{"formula": "Ag2NbMo2Te6", "sg": "C2/m, no. 12", "xc": "r2SCAN+rVV10", "cell volume per atom [A^3/atom]": 24.0}
{"formula": "Al2SiTe", "sg": "I-42d, no. 122", "xc": "HSE06+D3", "ε∞": 9.38, "lowest zone-center optical phonon frequency [cm-1]": 75, "wavenumber of the highest vibrational mode at the Brillouin zone center with TO–LO splitting [cm-1]": 511}
{"formula": "Li2Ni19Si6O32", "sg": "C2/m", "xc": "r²SCAN", "heat of formation [eV per atom]": -1.79}
{"formula": "K5InSe4", "sg": "P21/c, no. 14", "case": "(011) facet", "xc": "r2SCAN+rVV10", "ionization energy [eV]": 3.58}
{"formula": "TiW18O38", "sg": "P3, no. 143", "xc": "r2SCAN+U", "net magnetization [μB per atom]": 0.00}
{"formula": "orthorhombic germanium(II) sulfide", "observed": "bulk modulus = 40.7 GPa (alpha-SnS type)", "xc": "r²SCAN", "B0 [GPa]": 23}
{"formula": "Sc4PtAu3Sn3Sb", "sg": "R3m, no. 160", "xc": "r2SCAN+rVV10", "cell volume per atom [A^3/atom]": 22.0}
{"formula": "Hf2BeB3", "sg": "Pmm2", "xc": "r²SCAN", "heat of formation [eV per atom]": -0.88}
{"formula": "SrNi2Si", "sg": "R-3m, no. 166", "xc": "anisotropic Eliashberg theory in r2SCAN", "Tc (anisotropic Eliashberg, r2SCAN) [K]": 0.0}
{"formula": "Hf4Zr6Ir9AuGe2Sb8", "sg": "Cm, no. 8", "xc": "r2SCAN+rVV10", "shear modulus G [GPa]": 75, "E [GPa]": 195}
{"formula": "Cs2Nd2(SeO3)(TeO3)I4", "sg": "Pm, no. 6", "case": "temperature: 300", "xc": "r²SCAN", "κL,c(300 K) from DFT (r2SCAN) + phonon BTE [W m-1 K-1]": 0.22}
{"formula": "Ni2Ga2Ge2O9", "sg": "P-3c1, no. 165", "case": "temperature: 300", "xc": "Boltzmann equation in r2SCAN+U", "remark": "without scattering by spins", "average lattice thermal conductivity at 300 K from the Boltzmann transport equation with r2SCAN+U [W m-1 K-1]": 12.44, "r2SCAN+U phonon thermal conductivity at 300 K in the direction of poorest heat conduction [W m-1 K-1]": 10.9, "ratio of maximum to minimum directional lattice thermal conductivity at 300 K from the Boltzmann transport equation with r2SCAN+U": 1.41}
{"formula": "KZr2Ni2BiSb2", "sg": "P3m1, no. 156", "case": "temperature: 300", "xc": "r²SCAN", "LTC in the direction of easiest heat flow at 300 K from the phonon Boltzmann equation at the r2SCAN level [W m-1 K-1]": 5.12, "directionally averaged lattice thermal conductivity κl at 300 K for a monoisotopic composition (Peierls–Boltzmann equation, r2SCAN) [W m-1 K-1]": 3.88, "4-phonon to total scattering rate ratio for heat-carrying modes (phonon BTE, r2SCAN, 300 K) [%]": 6.0, "Λ50 at 300 K (phonon BTE, r2SCAN) [nm]": 27.6, "κL along a at 300 K (BTE, r2SCAN) [W m-1 K-1]": 5.12, "lattice thermal cond. κ_latt ∥ b (T = 300 K, r2SCAN, Boltzmann eq.) [W m-1 K-1]": 5.12}
{"formula": "Sc2MgTiB4N2", "sg": "R3m", "xc": "r²SCAN", "B0 [GPa]": 198}
{"formula": "Ca2TaSi6N11", "sg": "P4bm, no. 100", "case": "(111) facet", "xc": "r²SCAN", "surface energy per unit area [J m-2]": 1.74}
{"formula": "HfMnFe2Co4", "sg": "I4/mmm, no. 139", "xc": "r²SCAN", "mass density [g/cm3]": 9.56, "energy relative to the most stable decomposition products [meV atom⁻¹]": 33, "cohesive energy per atom [eV per atom]": 4.98, "DOS(EF) [per eV per atom]": 0.35}
{"formula": "TiRu7O16", "sg": "Immm, no. 71", "xc": "r²SCAN", "net magnetization [μB per atom]": 0.08}
{"formula": "Bi2MnTiO6", "sg": "Pc", "case": "(001) surface", "xc": "r2SCAN+U", "remark": "may be polar", "surface energy per unit area [J m-2]": 0.96}
{"formula": "SrCa2Sn3N6", "sg": "P-3m1", "xc": "r2SCAN+rVV10", "cell volume per atom [A^3/atom]": 13.4}
{"formula": "CoScTe", "sg": "F-43m, no. 216", "case": "(111) facet, spin polarisation off", "xc": "r²SCAN", "remark": "may be polar", "surface energy per unit area [J m-2]": 1.41}
{"formula": "As2Te2Se", "sg": "R-3m, no. 166", "xc": "r2SCAN+D4", "heat of formation [eV per atom]": -0.04}
{"formula": "Cs5NiO2(O2)2", "sg": "P-1, no. 2", "xc": "r2SCAN+U", "heat of formation [eV per atom]": -1.21}
{"formula": "Mg4HgCd3Zn4As8", "sg": "I41, no. 80", "xc": "r²SCAN", "cell volume per atom [A^3/atom]": 23.2}
{"formula": "silver metasilicate (Ag2SiO3)", "sg": "P21/c, no. 14", "xc": "r²SCAN", "B0 [GPa]": 84}